First-principles data

Calculations on Pb5SSe2Te2 in I4mm with HSE06 hybrid DFT yield a theoretical smallest direct gap of 0.929 eV.